Simulation summary

| Crystal | Symmetry | System | Theory | Remark | Result |
|---|---|---|---|---|---|
| tetragonal AgAs2Ga3Se2 | P-4m2 | substitutional oxygen on the arsenic site | r2SCAN with HSE06 band edges | - | unpaired electron number in the q = +1 state 0.00; unpaired electron number in the q = 0 state 1 |
| wurtzite cadmium telluride | - | substitutional silver on the cadmium site | r2SCAN+rVV10 with HSE06 band edges | - | unpaired electron number in the q = 0 state 1; unpaired electron number in the q = -1 state 0.00 |
| Rb2Se2 | P-62m | Rb vacancy, site 3g at 0.65 0 0.5 | r2SCAN+rVV10 with HSE06 band edges | further charges may be stable | unpaired electron number in the q = 0 state 1; unpaired electron number in the q = -1 state 0.00 |
| ZnGaAlO4 | Imma | N on O's site, site 8i at 0.23 0.25 0.02 | r2SCAN with HSE06 band edges | - | unpaired electron number in the q = +3 state 0.00; unpaired electron number in the q = +2 state 1; unpaired electron number in the q = +1 state 2; unpaired electron number in the q = 0 state 1; unpaired electron number in the q = -1 state 0.00 |